- pristine TiN(100), reaction [C2H5S]* + Ru(tmm)(CO)3 → [C2H5S]Ru(tmm)(CO)2* + CO (Ru(tmm)(CO)3 = tricarbonyl(trimethylenemethane)ruthenium) at a full inhibitor layer of diethyl disulfide (bound by Et2S2 → 2 C2H5S*; 2.8 per nm²), 1.78 nm² cell: r2SCAN+rVV10 (remark: not checked against measurements; a higher saddle may lie on the way; from a constrained structure, not a true saddle) transition-state energy relative to the separated reactants 2.01 eV
- amorphous HfO₂ with 6.7 OH/nm², reaction Hf(NEtMe)4 → HfC12H32N4(H)* (in which the surface's O-H bond parts, with what it took from the surface in brackets; Hf(NEtMe)4 = tetrakis(ethylmethylamido)hafnium), 1.19 nm² cell: rev-vdW-DF2//r2SCAN+rVV10 (remark: r2SCAN+rVV10 missed its lab check on barriers; one patch of a glass that a learned potential made) transition-state energy relative to the separated reactants -1.23 eV
- clean ruthenium (10-10) surface, reaction Hf(NMe2)4 → C8H23HfN4* + H* (by C-H scission; Hf(NMe2)4 = tetrakis(dimethylamido)hafnium) at a full inhibitor layer of aniline (bound by aniline → C6H6N* + ½ H2; 3.3 per nm²), 0.92 nm² cell: rev-vdW-DF2//r2SCAN+rVV10 (remark: not checked against measurements; an unconfirmed saddle; its electronic state is in doubt; r2SCAN+rVV10's magnetism here may be an artefact; the inhibitors move aside, over an unknown barrier) transition-state energy relative to the separated reactants 1.09 eV, inhibitor-induced shift in transition-state energy (inhibited minus uninhibited surface, each at its best site) 4.93 eV
- clean tungsten (110) surface, reaction WF6 → WF5* + F* at a full inhibitor layer of butanethiol (bound by BuSH → C4H9S* + ½ H2; 6.1 per nm²), less one molecule per cell,, 1.48 nm² cell: r2SCAN+rVV10 (remark: not checked against measurements; a lower path may exist; the inhibitors move aside, over an unknown barrier; the reference layer relaxed to a lower form; the top may be a constrained point on the way into the layer) transition-state energy relative to the separated reactants -0.99 eV, inhibitor-induced shift in transition-state energy (inhibited minus uninhibited surface, each at its best site) 1.11 eV
- clean copper (111) surface, reaction RuCpEt(CO)2 → Ru(C5H5)Et(CO)* + CO* (RuCpEt(CO)2 = dicarbonyl(cyclopentadienyl)(ethyl)ruthenium) at a full inhibitor layer of butanethiol (bound by BuSH → C4H9S* + ½ H2; 6.1 per nm²), less one molecule per cell,, 1.48 nm² cell: optB88-vdW//r2SCAN+rVV10 (remark: not checked against measurements) transition-state energy relative to the separated reactants 2.38 eV, E_TS − E_IS, with the adsorbed state as initial state (IS) 3.11 eV, inhibitor-induced shift in transition-state energy (inhibited minus uninhibited surface, each at its best site) 2.61 eV, ΔE_rxn (separated reactants → adsorbed products) 2.20 eV